r²SCAN predicts that Sc2SeSBr2 in Pmm2 has a r2SCAN gap without the coupling of 1.94 eV.
r²SCAN+rVV10 gives Hg2OsCl8 in C2/m an electron mass (at 4° from a) of 19 m_e.
r²SCAN gives Mg2NiGa in P63/mmc a unscreened plasma energy of free electrons of 5.34 eV, a least unscreened plasma energy over polarisations of 2.54 eV, a lowest plasmon of 13.83 eV, a plasmonic quality −ε1/ε2 at 633 nm of 0.17, a sunlight absorbed by an opaque piece of 38 % and a daylight through a 10 nm film of 24 %.
r²SCAN gives YCoGa in Pnma a states at the Fermi level per eV per atom of its element (Y 4d) of 0.60, a states at the Fermi level per eV per atom of its element (Co 3d) of 0.66, a states at the Fermi level per eV per atom of its element (Ga 4s) of 0.026 and a states at the Fermi level per eV per atom of its element (Ga 4p) of 0.37.
r²SCAN predicts that K3LuV2O8 in P21/m has a nearest neighbours (V–O) of 1.67 Å, a nearest neighbours (Lu–O) of 2.17 Å and a nearest neighbours (K–O) of 2.61 Å.
r²SCAN gives MgCu2Al in Fm-3m a volume of 13.8 Å³ per atom.
r²SCAN gives Sc2MgAg3 in P4/mmm a bulk modulus of 80 GPa.
r²SCAN+U predicts that Ca2MgCr2O8·2H2O in P-1 has a volume of 10.4 Å³ per atom.
r²SCAN gives Y3AuO in Cmcm a colour CIELAB (L*) of 76, a colour CIELAB (a*) of -1, a colour CIELAB (b*) of 10 and a colour CIELAB (C*) of 10.
r²SCAN gives K4BaNp3O12 in Im-3m a nearest neighbours (Np–O) of 1.88 Å, a nearest neighbours (Ba–O) of 2.50 Å and a nearest neighbours (K–O) of 3.10 Å.
r²SCAN+rVV10 predicts that NiCo2Te6 in P-31m has a permittivity at 633 nm (ε1) of 0.76 and a permittivity at 633 nm (ε2) of 21.
r²SCAN+rVV10 gives C6H6N2O3 in P-1 a bulk over shear modulus of 2.31, a longitudinal sound speed of 4.15 km/s, a transverse sound speed of 2.18 km/s, a mean sound speed of 2.43 km/s, a Debye temperature of 344 K and a minimum lattice thermal conductivity of 1.1 W/(m K).